With DFT-HSE06, we obtain for Y2SnAlC in P4/mmm a ΔE_f of -0.58 eV/atom.